DFT results

* amorphous In-Zn oxide (In:Zn = 1:1), O atom (bonded to 2 In and 2 Zn; 2.99 Å from the defect) at an O vacancy (charge +2; the missing O was bonded to 3 In and 1 Zn; nearest metals Zn at 2.1 Å, In at 2.2 Å, In at 2.5 Å, In at 2.7 Å and Zn at 3.4 Å): LAK on r2SCAN geometries (remark: such values missed their lab check; a learned potential made the glass) quadrupole coupling C_Q of ¹⁷O 1.26 MHz
* amorphous InGaZnO4 (cooled at 3 K/ps), In atom (neighbours O at 2.03, 2.11, 2.17 and 2.23 Å; H at 2.02 Å; nearest metal In at 3.14 Å; 2.02 Å from the defect) at an O vacancy holding one H (charge +1; as H on metal; the missing O was bonded to 3 In; nearest metals In at 2.1 Å, In at 2.1 Å, In at 2.2 Å, Zn at 2.9 Å and Ga at 3.4 Å): r²SCAN (remark: such values missed their lab check, which had only other elements; a learned potential made the glass) quadrupole coupling C_Q of ¹¹⁵In 201 MHz, field-gradient asymmetry η 0.48
* the gas-phase reaction TiEt4 + NH3 → TiEt3(NH2) + C2H6: transition-state theory on r2SCAN-D4//PBE0-D3(BJ) (remark: not checked against measurements; the barrier from the reactants' complex may be much higher) log10 of the rate per molecule in s⁻¹ under 100 Pa of the co-reactant (200 °C) -3.2, log10 of the rate per molecule in s⁻¹ under 100 Pa of the co-reactant (300 °C) -2.4, log10 of the rate per molecule in s⁻¹ under 100 Pa of the co-reactant (400 °C) -1.8
* peroxo species hosting self-trapped holes (charge state +2) in amorphous In-Ga-Zn-O (cation composition 10:1:1), on atoms within a few Å of an O site at the top of the valence band, originally bonded to Zn at 1.99 Å, In at 2.00 Å, In at 2.05 Å: r²SCAN (remark: a learned potential made the glass; not checked against measurements, and a related check on crystals missed; a single hole may be bound too weakly; one site in one model; includes a lasting rearrangement of the glass; a lower form of another sort isn't counted; the holes would rather be in the valence band) transition level below conduction band (+2/+1) 1.17 eV, transition level above valence band (+2/+1) -0.07 eV
* Mo((CH₃)₃CN)(NH)* → Mo(NH)* + (CH₃)₃CN* on the Mo/N-terminated β-Mo₂N(001) surface: harmonic transition-state theory on r2SCAN+rVV10//rev-vdW-DF2 (remark: the same calculation in rev-vdW-DF2 missed its lab check on barriers; the program warned about an electronic state; only an estimate, as no saddle converged) log10 of the forward rate constant in s⁻¹ (200 °C) -3.7, log10 of the forward rate constant in s⁻¹ (300 °C) -0.8, log10 of the forward rate constant in s⁻¹ (400 °C) 1.2, log10 of the backward rate constant in s⁻¹ (300 °C, per site at unit coverages) 10.5
* amorphous indium-zinc oxide (1:5 In:Zn), O atom (bonded to 1 In and 3 Zn; 3.31 Å from the defect) at an O vacancy holding one H (charge +1; as H on metal; the missing O was bonded to 1 In and 4 Zn; nearest metals Zn at 1.8 Å, Zn at 2.2 Å, In at 2.2 Å, Zn at 2.6 Å and Zn at 2.7 Å): r²SCAN (remark: not checked against measurements; a learned potential made the glass; without the cell's charged background, about 0.2 eV higher per unit of positive charge; with the core hole its sign may differ) initial-state O 1s binding-energy shift (relative to its element's mean in the defect-free film) 0.37 eV, initial-state O 1s binding-energy shift (relative to the same atom without the defect) -0.27 eV
* amorphous In-Ga oxide (In:Ga = 3:1), In atom (bonded to 5 O at 2.04 to 2.20 Å), defect-free, quenched sample 4: LAK on r2SCAN geometries (remark: such values missed their lab check, which had only other elements; a learned potential made the glass) quadrupole coupling C_Q of ¹¹⁵In -146 MHz
* Ga₀.₇₅Sc₀.₂₅N with 16.7% cation-site Y doping in the layered-hexagonal (h-BN-type) phase, layers held planar, stress-free, one quasi-random Ga28Sc12Y8N48 cell: GGA-PBEsol (remark: not checked against measurements) energy relative to the wurtzite phase 142.9 meV per formula unit